First-principles data

crystal; symmetry; theory; enthalpy of formation [eV per atom]
rhombohedral Zn5MgS4Te2; R3, #146; PET-OMat-S (machine-learned potential); -0.77